Computed values

Compound, Symmetry, Case, Method, Remark, Computed bandgap energy [eV], measured
orthorhombic CuGe2P3(010) slab, No. 44, t_film = 11.3 Å, DFT-PBEsol, -, 0.0, bulk CuGe2P3 (phase not stated): band gap = 0.9 eV (298 K)
TiVC2, P63/mmc, "(11-20) surface, 4.5 Å film", HSEsol, -, 0.0, -
monoclinic InPS2Se2(100) slab, No. 5, t_film = 11.8 Å, HSE12s, -, 2.5, -
tetragonal YInBi2, No. 123, -, DFT (LDA), -, 0.0, -
tetragonal Pd3Cu2, No. 123, -, DFT-r2SCAN, -, 0.0, -
NiAs-type NbS(10-10) slab, -, t_film = 8.5 Å, DFT-HSE06, -, 0.0, -
orthorhombic In3Ga2As3Sb2(010) slab, No. 44, t_film = 8.7 Å, DFT-PBEsol, -, 0.3, -
VRh5, -, "(010)-oriented slab, ca. 11 Å thick, outermost rhodium exchanged for ruthenium", DFT-PBEsol, -, 0.0, -
rhombohedral PdNiCu2(11-20) slab, No. 166, t_film = 6.5 Å, DFT-HSE06, -, 0.0, -
tetragonal CsTl2NbTe4, No. 121, -, SCAN+rVV10, -, 1.9, -
GaO, -, "(110)-oriented slab, ca. 9 Å thick, outermost gallium exchanged for aluminum", DFT-r2SCAN, "doubtful: a missing or small moment may come from starting with too little spin, or none", 0.0, -
Zr2Ge, -, "(100)-oriented slab, ca. 8 Å thick, outermost germanium exchanged for tin", HSEsol, -, 0.0, -